{"compound": "reaction Mo((CH3)3CN)2(N(CH3)2)(NH2)* → Mo((CH3)3CN)2(HN(CH3)2)(NH)* on Mo/N-terminated β-Mo2N(001)", "method": "harmonic transition-state theory on r2SCAN+rVV10//rev-vdW-DF2", "remark": "the same calculation in rev-vdW-DF2 missed its lab check on barriers", "log10 of the forward rate constant in s⁻¹ at 200 °C": -6.8, "log10 of the forward rate constant in s⁻¹ at 300 °C": -3.1, "log10 of the forward rate constant in s⁻¹ at 400 °C": -0.5, "log10 k_r (s⁻¹) for the reverse reaction at 300 °C": 9.9}
{"compound": "HfO2, tetragonal, S.G. P42/nmc, 6.25% of cation sites occupied by C", "system": "stress-free, one quasi-random Hf30C2O64 cell", "method": "r2SCAN+rVV10", "remark": "the tetragonal cell is distorted, and is tetragonal only on average", "volume per cation [Å³]": 33.19}
{"compound": "a-In–Ga–Zn–O with cation ratio In:Ga:Zn = 4:2:3", "system": "Zn atom (bonded to 4 O at 1.89 to 2.12 Å), defect-free, quenched sample 3", "method": "LAK on r2SCAN geometries", "remark": "such values missed their lab check; a learned potential made the glass", "electric quadrupole interaction constant C_Q(⁶⁷Zn) [MHz]": -27.0}
{"compound": "zinc-blende BP", "space_group": "F-43m", "system": "Mg on B's site, charge -1, no free-carrier scattering, 1e20 defects/cm³, 300 K, relaxation-time approximation", "method": "PBEsol (partly with r2SCAN force constants) + T-matrix and Boltzmann transport", "remark": "the same calculation in r2SCAN missed its lab check on dopants that give free carriers", "frequency below which phonons carry 50% of the heat [THz]": 2.8, "cutoff phonon mean free path for 50% accumulation of κ_lat [nm]": 840}
{"compound": "the reaction Ni(Me-amd)* → Ni* + Me-amd* on Al/Ni-terminated NiAl(110) precovered with 12.8 Al per nm²", "system": "0.94 nm² cell, Me-amd: N,N'-dimethylacetamidinate", "method": "rev-vdW-DF2", "remark": "the surface itself rearranges", "d_TS(Ni-N), breaking bond [Å]": 2.81, "ν_imag of the transition state (magnitude, slab frozen) [cm^-1]": 56, "net adsorbate charge at the transition state from Bader analysis [e]": -2.06, "zero-point energy correction to the forward activation energy [eV]": -0.05}
{"compound": "SiH on Si-terminated t-WSi2(112)", "system": "1.24 nm² cell", "method": "RPBE//rev-vdW-DF2", "remark": "not checked against measurements", "integral formation energy per adsorbate at 0.8 nm⁻², SiH4(g)/H2(g) references [eV]": 0.01, "integral formation energy per adsorbate at 9.6 nm⁻², SiH4(g)/H2(g) references [eV]": 0.02}
{"compound": "monoclinic HfO2", "space_group": "P2_1/c", "system": "N_i–H_i center, charge 0", "method": "DFT (r2SCAN)", "remark": "such values missed their lab check, which had only other elements; the frozen core may make Hf's shifts 10 to 20% too large", "initial-state ΔBE(Hf 4f) vs. defect-free crystal (single atom at r = 2.3 Å from defect center) [eV]": 0.10, "initial-state ΔBE(Hf 4f) vs. defect-free crystal (single atom at r = 2.5 Å from defect center) [eV]": 0.04, "initial-state ΔBE(Hf 4f) vs. defect-free crystal (single atom at r = 2.7 Å from defect center) [eV]": 0.14, "initial-state chemical shift of the Hf 4f binding energy with respect to the defect-free host, averaged over 2 atoms located 2.9 Å from the center of the defect [eV]": 0.07, "initial-state ΔBE(Hf 4f) vs. defect-free crystal (single atom at r = 3.0 Å from defect center) [eV]": 0.01}
{"compound": "ThCr2Si2-type YIr2Si2", "system": "r2SCAN structure", "method": "DFT-PBEsol", "product of bulk resistivity and electron mean free path for current along a, with constant mean free path [×10⁻¹⁶ Ω m²]": 20.5, "resistivity–mean free path product for transport along c, constant-λ approximation [×10⁻¹⁶ Ω m²]": 11.7, "resistivity-mean free path product ρλ in the constant-λ approximation (from the orientationally averaged conductivity) [×10⁻¹⁶ Ω m²]": 16.4}
{"compound": "a stack of α-In2Se3 (fourfold side up), α-In2Se3 (fourfold side down) and α-In2Se3 (fourfold side down) (bottom to top) in AcBbA BcCaB CaAbC stacking", "system": "sites lettered from the bottom, anions in capitals", "method": "r2SCAN+rVV10", "remark": "not checked against measurements; rough, as the gap is nearly or fully closed", "avg. ESP at layer 2 atoms minus avg. ESP at layer 1 atoms (bottom-up numbering) [mV]": 148.1, "interlayer charge transfer (electrons moving from layer 1 up to layer 2) [×10¹² cm⁻²]": -2.61, "avg. ESP at layer 3 atoms minus avg. ESP at layer 2 atoms (bottom-up numbering) [mV]": -1022.6, "interlayer charge transfer (electrons moving from layer 2 up to layer 3) [×10¹² cm⁻²]": -7.97}
{"compound": "hexagonal NaZn4Sb3", "space_group": "P6_3/mmc", "system": "r2SCAN structure", "method": "LAK + Boltzmann transport with a constant mean free path", "remark": "the same calculation in r2SCAN missed its lab check; its Fermi surface is small, so slight doping could change this greatly; it has a gap, or nearly one, in some functional, so may be no metal; the mean Hall coefficient's sign depends on the scattering that is assumed; may not be converged; so anisotropic that a polycrystal's value can lie far from the mean", "ordinary low-field Hall coefficient R_H for B ∥ a at 295 K (negative for electrons) [×10⁻¹⁰ m³/C]": 317, "low-field ordinary R_H (295 K, H ∥ c) [×10⁻¹⁰ m³/C]": 28.1, "orientationally averaged weak-field ordinary Hall coefficient at 295 K [×10⁻¹⁰ m³/C]": 220}
{"compound": "InGaZnO4 (amorphous, quench rate = 270 K/ps)", "system": "Zn atom (bonded to 4 O; 2.62 Å from the defect) at interstitial H (charge +1; as a hydroxyl; nearest metals Zn at 2.6 Å, Zn at 2.6 Å, Zn at 2.7 Å, In at 2.9 Å and Ga at 3.1 Å)", "method": "HSE06 on r2SCAN geometries", "remark": "such values missed their lab check; a learned potential made the glass; the sign means little, as η is near 1", "electric quadrupole interaction constant C_Q(⁶⁷Zn) [MHz]": -22.1}
{"compound": "silyl-transfer reaction MoO2Br2 + Si2H6 → MoO2(SiH3)Br + SiH3Br in the gas phase", "method": "ωB97M-V//ωB97X-D3(BJ)", "remark": "not checked against measurements; a species has a lower, rearranged form", "enthalpy change from reactants to products at 298 K [kJ mol⁻¹]": 21.0, "ΔG_rxn (100 °C, 1 bar) [kJ mol⁻¹]": 15.6, "ΔG_rxn (200 °C, 1 bar) [kJ mol⁻¹]": 14.3, "ΔG_rxn (300 °C, 1 bar) [kJ mol⁻¹]": 13.2, "ΔG_rxn (400 °C, 1 bar) [kJ mol⁻¹]": 12.0}